Calculated properties

amorphous Al2O3 with 7.2 OH per nm², full inhibitor layer of 1,2,4-triazole (bound by triazole + OH* → C2H2N3* + H2O), 1.11 nm² cell, 2.7 molecules per nm² by optB88-vdW//r²SCAN+rVV10 (remark: r2SCAN+rVV10 missed its lab check on layers' densities and losses; another form might fill its gaps; one patch of a glass that a learned potential made; sensitive to the site; some protons have moved; the slab has a lower form) → mean ΔE_rxn per molecule -0.52 eV, energy change on re-adsorption of the most loosely bound inhibitor molecule -0.43 eV
α-cristobalite SiO2(101) (Si-H coverage 4.9 nm⁻²), MoCl5 adsorbed, 1.63 nm² slab cell, gas phase at 10 Pa by transition-state theory on optB88-vdW//r²SCAN+rVV10 (remark: not checked against measurements) → log10 of the equilibrium fractional coverage of the molecular (non-dissociated) precursor state at 250 °C, ignoring its reactions -8.0
amorphous InGaZnO4, O atom (neighbours Ga at 1.84 Å (which has 4 O), Ga at 1.97 Å (5 O), In at 2.28 Å (5 O), In at 2.45 Å (6 O); 2.19 Å from the defect) at an O vacancy (charge +1; the missing O was bonded to 1 In, 1 Ga and 1 Zn; nearest metals In at 1.9 Å, Zn at 2.1 Å, Ga at 2.3 Å, In at 3.0 Å and In at 3.4 Å) by LAK on r²SCAN geometries (remark: not checked against measurements; a learned potential made the glass; it may ionize in a larger cell; this form is never the stable one in HSE06) → oxygen-17 isotropic hyperfine coupling (HFC) -115 MHz, smallest-magnitude principal value of the ¹⁷O hyperfine tensor -102 MHz, ¹⁷O hyperfine principal value (intermediate in magnitude) -103 MHz, ¹⁷O hyperfine coupling Azz (largest-magnitude principal value) -140 MHz
reaction of In(CH3)3 with SiH4 to form In(SiH3)(CH3)2 and CH4 in the gas phase by ωB97M-V//ωB97X-D3(BJ) → transmission coefficient κ (Eckart tunneling, highest TS, 100 °C) 7.3, transmission coefficient κ (Eckart tunneling, highest TS, 200 °C) 2.9, transmission coefficient κ (Eckart tunneling, highest TS, 300 °C) 2, transmission coefficient κ (Eckart tunneling, highest TS, 400 °C) 1.6
thermal atomic layer deposition of TiSi2 from TiI4 and then SiH3N(CH3)2 on the silicon-terminated C54-TiSi2(111) surface, doses: 10 Pa for 2 s then 100 Pa for 10 s, with 5 s purges by a mean-field microkinetic model on optB88-vdW//rev-vdW-DF2 (worse than guessing on published processes) (remark: this model missed its lab check; some by-products' volatility is assumed; saturation is unsure, as dense layers rebuild the surface; no growth of TiSi2, with solid C favoured; that may be false, as this functional puts deposition too far uphill) → net Si loading per cycle at T = 300 °C 0.12 atoms/nm², net Ti loading per cycle at T = 300 °C 0.061 atoms/nm²
amorphous In-Ga oxide (In:Ga = 1:1), O atom (bonded to 2 In and 1 Ga at 1.95 to 2.07 Å), defect-free, quenched sample 1 by r²SCAN with semicore states (remark: such values missed their lab check; a learned potential made the glass) → C_Q (e²qQ/h) of ¹⁷O 5.62 MHz
SrMg in Pm-3m, cell and coordinates from the r²SCAN meta-GGA by PBEsol + Boltzmann transport with a constant relaxation time (remark: the same calculation in r2SCAN missed its lab check on Hall coefficients for a constant mean free path) → ordinary RH (295 K, B → 0) 2.30 ×10⁻¹⁰ m³/C
NH3 on clean RuAl(110), coverage 1.00 × 10¹⁴ cm⁻², molecular state by r²SCAN+rVV10 → E_def(surface) 0.07 eV, E(adsorbate in adsorbed geometry) − E(relaxed free adsorbate) 0.00 eV, interaction energy (E_int) of the distorted fragments, adsorbate and surface -1.25 eV, E_ads,nl (nonlocal dispersion part of the adsorption energy) -0.15 eV, adsorption ΔZPE 0.11 eV, harmonic wavenumber of the highest-frequency adsorbate mode 3573 cm^-1
substitutional fluorine impurity (F_O) in amorphous In-Ga-Zn-O of composition In:Ga:Zn = 4:1:1, q = +1, μ3-fluoride, In–F = 2.23, 2.29, 2.30 Å by r²SCAN (remark: a learned potential made the glass) → largest harmonic vibrational wavenumber with only the defect atoms free to move 317 cm^-1, Bader effective charge of that F -0.79 e
4H-SiC (P63mc) with Bi on 6.25% of the C sites (3.0×10²¹ cm⁻³), periodic array of neutral dopants, site beside 4 Si (hexagonal), at the undoped r2SCAN lattice, site symmetry 3m, no spin-orbit coupling by TASK on r²SCAN geometries (remark: not checked against measurements; another form is close in energy, and other methods may prefer it; the valence band edge is ill-defined) → calculated mean energy of the second-lowest minority-spin impurity band in the gap (above the valence band edge) 1.39 eV, calculated bottom of the second-lowest minority-spin impurity band in the gap (above the valence band edge) 0.52 eV, calculated top of the second-lowest minority-spin impurity band in the gap (above the valence band edge) 2.52 eV, filling of the second-lowest minority-spin impurity band in the gap 96 %, share on Bi of the second-lowest minority-spin impurity band in the gap 33 %, fraction of the second-lowest minority-spin in-gap impurity band localized on the neighbors of Bi 23 %
gaseous CFBr3⁺, doublet, rearranged, cation of: tribromofluoromethane by ωB97X-D3(BJ) → min. Hirshfeld spin on one Br atom 0.00, highest Br Hirshfeld spin population 0.49
bare W(110), Si atom (bonded to 3 H and N, and to 2 W of the surface) of intact adsorbed trisilylamine, coverage 0.88 per nm² by r²SCAN on r²SCAN+rVV10 geometries (remark: partly dissociated, with a bond stretched by over 18%; at best metastable, as a reacted form is lower) → ground-state Bader charge of Si 1.96 e, Bader charge on Si in the core-hole state, including the charge of the hole 1.01 e, adsorbate Bader electron gain in the core-hole state (overstates charge transfer) 1.04
La-substituted polar orthorhombic Hf0.5Zr0.5O2 with La on 12.5% of cation sites and 3.12% of the O sites vacant to compensate it, ε_biax = 0%, (111) film, one Hf14Zr14La4O62 SQS, monodomain, axes: 1 long, 3 along P (P = 0 in fluorite) by r²SCAN+rVV10 (remark: not checked against measurements) → piezoelectric stress constant e31 -1.46 C/m2, piezoelectric stress constant e32 -1.65 C/m2, piezoelectric stress constant e15 0.16 C/m2, piezoelectric stress constant e24 0.54 C/m2
hydroxylated monoclinic HfO2(-111), with 2.3 terminal OH and 2.3 bridging OH per nm², gain peak (mostly the O-H stretch of hydrogen-bonded OH bonded to two Hf; the higher in wavenumber of 2 such) in the infrared difference spectrum (after less before, reacting groups only, field normal to the surface, 20 cm-1 line width) of the step O-H* + WF6 → O-WF5* + HF, 1.3 nm² cell by r²SCAN+rVV10 (remark: such values missed their lab check in r2SCAN+rVV10; the product may have lower forms) → harmonic vibrational frequency 3569 cm^-1
amorphous In-Ga-Zn oxide (In:Ga:Zn = 1:2:1), Ga atom (bonded to 4 O; 3.46 Å from the defect) at interstitial H (charge -1; as H on metal; nearest metals Zn at 1.7 Å, Ga at 1.9 Å, Zn at 2.6 Å, Ga at 2.9 Å and In at 3.0 Å) by HSE06 on r²SCAN geometries (remark: such values missed their lab check; a learned potential made the glass; usually not the lowest form at this charge; includes a lasting rearrangement of the glass; the sign means little, as η is near 1) → C_Q(⁷¹Ga) -14.7 MHz
gas-phase oxygen transfer Ir(acac)(CO)2 + N2O → IrO(acac)(CO)2 + N2, acac: acetylacetonate by ωB97X-D3(BJ) → q(Ir) (Hirshfeld, reactant 1) 0.09 e, length of the nitrogen–oxygen bond that reacts in the second reactant 1.18 Å, BO_Mayer(N–O) of the reacting bond in reactant 2 1.74, Hirshfeld charge of the reacting N atom in the second reactant 0.22 e
reaction Al(CH3CH(CH2)CH3)3* + ScCp2Cl* → Al(CH3CH(CH2)CH3)3Cl* + ScCp2* on Al/Sc-terminated Al3Sc(111) by RPBE//rev-vdW-DF2 (remark: this method puts whole depositions too far uphill) → energy of reaction with all species adsorbed separately 0.61 eV
BaTiO3 perovskite containing 1 titanium vacancy and 2 oxygen vacancies per 8 formula units, most stable configuration found, fully relaxed cell by LDA (remark: not checked against measurements) → energy relative to 0.875 perovskite BaTiO3 + 0.125 rock-salt BaO 273.9 meV per formula unit
sodium chloride (NaCl) in Fm-3m, brittle cleavage parallel to the (100) crystallographic plane, separated between two adjacent mixed Na–Cl layers, originally 2.80 Å apart by r²SCAN (remark: on a k-mesh that may miss the band edges) → calculated energy gap Eg with the separation across the cleavage plane rigidly increased by 1.4 Å 5.55 eV, calculated energy gap Eg with the separation across the cleavage plane rigidly increased by 1.9 Å 5.47 eV, calculated energy gap Eg with the separation across the cleavage plane rigidly increased by 2.6 Å 5.45 eV, calculated energy gap Eg with the separation across the cleavage plane rigidly increased by 3.6 Å 5.55 eV
gaseous BMe3(OH2)⁺, doublet, cation of: aquatrimethylboron by ωB97X-D3(BJ) → largest C–B–O bond angle 111 deg
Si(SiH3)3-F + OH⁻ (Si-F cleavage in water, cluster model of halogen-etched Si), extra explicit waters: 2, etchant: 1 M, mechanism: associative by r²SCAN-D4/SMD//B3LYP-D4 (remark: this method missed its lab check; rough, as its top isn't a saddle) → ΔG‡ at 25 °C (maximum rise in G from the reactants or any prior minimum) 33.0 kJ mol⁻¹, log₁₀(k_TST/s⁻¹) per bond (25 °C, [etchant] = 1 M) 7.0
gaseous Mo(iPr-amd)3, iPr-amd: N,N'-diisopropylacetamidinato by ωB97M-V//PBE0-D3(BJ) → broken-symmetry doublet–quartet energy difference, E(BS doublet) − E(quartet) 87.5 kJ mol⁻¹
bare TiN(100) surface, (2,4-dimethylpentadienyl)(ethylcyclopentadienyl)ruthenium adsorbed on a full inhibitor layer of acetylacetone (enol) (bound by Hacac → C5H7O2* + ½ H2; 3.4 per nm²), less one molecule per cell,, 1.78 nm² supercell by rev-vdW-DF2//r²SCAN+rVV10 (remark: not checked against measurements; its electronic state is in doubt) → adsorption energy of the intact molecule, negative when bound -0.50 eV
an adlayer of CH3C on Mo/Si-terminated tetragonal MoSi2(110), 1.25 nm² cell by rev-vdW-DF2 (remark: not checked against measurements) → mean reaction energy per adsorbate for forming the adlayer from CH4(g) and H2(g), at 0.8 nm⁻² 0.94 eV, mean reaction energy per adsorbate for forming the adlayer from CH4(g) and H2(g), at 3.2 nm⁻² 1.14 eV, mean reaction energy per adsorbate for forming the adlayer from CH4(g) and H2(g), at 5.6 nm⁻² 1.41 eV, mean reaction energy per adsorbate for forming the adlayer from CH4(g) and H2(g), at 6.4 nm⁻² 1.55 eV, mean reaction energy per adsorbate for forming the adlayer from CH4(g) and H2(g), at 7.2 nm⁻² 1.74 eV